crystal & symmetry & case & method & remark & formation energy [eV] \\
\hline
GaIn2P2As & P3m1 & neutral Ga vacancy, 24-atom cell, from the pure elements & SevenNet-0 (machine-learned potential) & - & 2.2 \\
zircon (ZrSiO4) & - & V_Si[0], 36-atom cell, chemical potentials of the pure elements & PET-OMat-S (machine-learned potential) & - & 14.6 \\
LaYTa2O8 & C2 & neutral Cu interstitial, 24-atom cell, from the pure elements & PBE & - & 4.2 \\
lacunar spinel GaTa4Se8 & - & Ga_Se[0] (3-fold site), 26-atom cell, chemical potentials of the pure elements & r2SCAN & doubtful: it includes the strain energy of another functional's geometry & 2.8 \\
monoclinic ordered Mg0.75Zn0.25O & Pm, no. 6 & V_O[0] (site 3 of 4), 32-atom cell, chemical potentials of the pure elements & MACE-MPA-0 (machine-learned potential) & - & 6.8 \\
alpha-SnO & P4/nmm & neutral Sn interstitial, 32-atom cell, O-rich & PBEsol & doubtful: it includes the strain energy of another functional's geometry & 6.5 \\
SnSi7 & Pm & neutral Sn vacancy, under -1% of biaxial strain in the (001) plane ({10-10} on the underlying hexagonal axes), 32-atom cell, Sn-rich & PBEsol & - & 2.1 \\
monoclinic ordered Ga0.2Al0.8P & Cm, no. 8 & V_Al[0] (site 3 of 4), 30-atom cell, chemical potentials of the pure elements & PET-OMat-S (machine-learned potential) & - & 5.1 \\